DFT results

* Si (elemental silicon), substitutional Cd atom (Cd_Si), charge +1, spin 3/2, about Td symmetry, nucleus: Si with 4 Si at 2.35 to 2.36 Å, 5.97 Å from the atom with the most spin, mean of 12 alike: DD-PBE0 on HSE06 geometries (remark: the isotropic part lacks core polarization) ²⁹Si Fermi contact term -3.92 MHz, anisotropic part b of the silicon-29 hyperfine interaction (where A∥ = a + 2b) -1.64 MHz
* 4H-carborundum, W-for-Si substitution (W_Si), 4H polytype, charge 0, spin 1, on the quasi-cubic site of Si, about C3v symmetry, nucleus: Si with 4 C at 1.87 to 1.89 Å, 3.13 Å from the atom with the most spin, mean of 6 alike: r²SCAN on HSE06 geometries (remark: the isotropic part lacks core polarization) ²⁹Si Fermi contact term -31.3 MHz, anisotropic part b of the silicon-29 hyperfine interaction (where A∥ = a + 2b) -1.68 MHz
* β-trisilicon tetranitride, vacancy–Ti complex (V_N–Ti_Si), charge 0, spin 1/2, on the N site with 3 Si at a mean 1.73 Å, about Cs symmetry, nucleus: Si with 4 N at 1.70 to 1.75 Å, 2.96 Å from the atom with the most spin, mean of 2 alike: PBEsol on HSE06 geometries (remark: the isotropic part lacks core polarization) ²⁹Si Fermi contact term -16.5 MHz, anisotropic part b of the silicon-29 hyperfine interaction (where A∥ = a + 2b) -0.86 MHz
* alpha-quartz silicon(IV) oxide (P3₂21, trigonal), Sn–C complex (Sn_Si–C_O), charge -1, spin 1/2, about C1 symmetry, nucleus: Si with 3 O at 1.62 to 1.65 Å and 1 C at 1.78 Å, 1.78 Å from the atom with the most spin: r²SCAN on HSE06 geometries (remark: the isotropic part lacks core polarization) ²⁹Si Fermi contact term 41.5 MHz, anisotropic part b of the silicon-29 hyperfine interaction (where A∥ = a + 2b) -2.69 MHz
* sinoite (disilicon dinitride oxide), N vacancy (V_N), charge -2, spin 1/2, about C1 symmetry, nucleus: Si with 1 O at 1.72 Å, 2 N at 1.88 to 1.98 Å and 2 Si at 2.36 to 2.37 Å, with the most spin: PBEsol on HSE06 geometries (remark: the isotropic part lacks core polarization) ²⁹Si Fermi contact term -395 MHz, anisotropic part b of the silicon-29 hyperfine interaction (where A∥ = a + 2b) -20.8 MHz
* zinc-blende Si₀.₅Ge₀.₅ (F-43m, cubic), vacancy–B complex (V_Si–B_Si), an ordered alloy, charge -1, spin 1, about Cs symmetry, nucleus: Si with 4 Ge at 2.40 to 2.43 Å, 5.74 Å from the atom with the most spin, mean of 2 alike: HSE06 (remark: the isotropic part lacks core polarization) ²⁹Si Fermi contact term -13.4 MHz, anisotropic part b of the silicon-29 hyperfine interaction (where A∥ = a + 2b) -3.18 MHz